Calculated properties

orthorhombic AgPd3La2P4 in C222, orthorhombic, Au(Pd) center (4-fold site), site fraction 1/9 by r2SCAN+SOC (remark: doubtful: it includes the strain energy of another functional's geometry) => substitution energy 0.75 eV
tetragonal ZnGeAs2 in P-4m2, tetragonal, Sn(Ge) center, site fraction 1/8 by r2SCAN meta-GGA => substitution energy -0.19 eV
BaIr2In9 in P6/mmm, Co substituting for Ir, 1 in 4 by DFT (PBEsol) => substitution energy 0.51 eV
triclinic SnGe4Si in P1, triclinic, Pb(Sn) center (next to 2 Ge and 2 Si), site fraction 1/4 by optPBE-vdW (remark: doubtful: it includes the strain energy of another functional's geometry) => substitution energy 0.68 eV
hexagonal Hf5Si3 in P6_3/mcm, hexagonal, Ti(Si) center, site fraction 1/12 by r2SCAN meta-GGA => substitution energy 3.10 eV
rhombohedral Y8Ge3TeSe4 in R-3m, rhombohedral, S(Se) center (site 1 of 2), site fraction 1/8 by PET-MAD-S 1.6 (machine-learned potential) => substitution energy -0.45 eV
tetragonal Rh2RuTa in P4/mmm, tetragonal, Ir(Ru) center, site fraction 1/8 by HSE06 hybrid DFT (remark: doubtful: it includes the strain energy of another functional's geometry) => substitution energy -0.81 eV
orthorhombic La4GeTe3 in Cmmm, orthorhombic, Al(Ge) center, site fraction 1/4 by rev-vdW-DF2 => substitution energy 1.63 eV
tetragonal CuYSi in P4/nmm, tetragonal, In(Si) center, site fraction 1/8 by r2SCAN+rVV10+SOC => substitution energy 0.98 eV
tetragonal FeW2Ta3 in P4/mmm, tetragonal, Cu(Fe) center, site fraction 1/4 by r2SCAN meta-GGA => substitution energy 0.63 eV
triclinic ordered ReS0.5Se1.5 in P-1, triclinic, Br(Se) center (site 2 of 3), site fraction 1/18 by rVV10 => substitution energy 0.61 eV
Cu3Au-type SnPd3, Ga(Pd) center, site fraction 1/24 by r2SCAN meta-GGA => substitution energy 0.25 eV
monoclinic SnIrSe4 in C2/m, monoclinic, S(Se) center (next to 1 Ir and 2 Sn), site fraction 1/24 by rVV10 => substitution energy -0.27 eV
cubic ZnNiRuSc in F-43m, cubic, La(Sc) center, site fraction 1/8 by r2SCAN meta-GGA => substitution energy 1.58 eV
alpha-MoB2, F(B) center, site fraction 1/16 by r2SCAN+SOC => substitution energy 1.49 eV
URu2Si2 in C2/m, Y substituting for U, 1 in 6 by r2SCAN meta-GGA (remark: doubtful: it includes the strain energy of another functional's geometry) => substitution energy -0.86 eV